First-principles data

Formula  Symmetry  Case  Theory  Result
SnHfO4  Pmmm  -  a photodiode's simulation (drift-diffusion, with HSE06's gap and AMSET on r2SCAN's bands)  PD bandwidth 6.24 GHz; bandwidth × quantum efficiency 6.24 GHz; saturation current density J_sat 833.0 A/cm²; QE at 193 nm 100 %
monoclinic Y2O3  -  wavelength: 193, thickness: 2000, diameter: 50, bias: 3, gap: HSE06, bands: semilocal  a photodiode's simulation (drift-diffusion, with HSE06's gap and AMSET on r2SCAN's bands)  PD bandwidth 1.12 GHz; QE at 193 nm 100 %; bandwidth × quantum efficiency 1.12 GHz; saturation current density J_sat 200.8 A/cm²
CaHfS3  Pnma  wavelength: 355, thickness: 2000, diameter: 80, bias: 5, gap: HSE06, bands: semilocal  a photodiode's simulation (drift-diffusion, with HSE06's gap and AMSET on r2SCAN's bands)  PD bandwidth 2.10 GHz; QE at 355 nm 100 %; bandwidth × quantum efficiency 2.10 GHz; saturation current density J_sat 355.6 A/cm²
Pb4CaTe5  I4/mmm  wavelength: 850, thickness: 600, diameter: 5, bias: 1.2, gap: HSE06, bands: hse06  a photodiode's simulation (drift-diffusion, with HSE06's gap and carriers and r2SCAN+rVV10's spectrum)  PD bandwidth 47.29 GHz; QE at 850 nm 100 %; bandwidth × quantum efficiency 47.29 GHz; saturation current density J_sat 32501.2 A/cm²
Y2GaSbO7  Imma  wavelength: 248, thickness: 2000, diameter: 50, bias: 3, gap: HSE06, bands: semilocal  a photodiode's simulation (drift-diffusion, with HSE06's gap and AMSET on r2SCAN's bands)  PD bandwidth 2.97 GHz; QE at 248 nm 97 %; bandwidth × quantum efficiency 2.88 GHz; saturation current density J_sat 713.4 A/cm²
BaInGaS4  I-4  wavelength: 266, thickness: 1200, diameter: 40, bias: 3, gap: HSE06, bands: semilocal  a photodiode's simulation (drift-diffusion, with HSE06's gap and AMSET on r2SCAN's bands)  PD bandwidth 7.07 GHz; QE at 266 nm 100 %; bandwidth × quantum efficiency 7.07 GHz; saturation current density J_sat 588.6 A/cm²
AlGaN2  P3m1  -  a photodiode's simulation (drift-diffusion, with HSE06's gap and AMSET on r2SCAN's bands)  PD bandwidth 24.60 GHz; bandwidth × quantum efficiency 24.60 GHz; saturation current density J_sat 1749.0 A/cm²; QE at 248 nm 100 %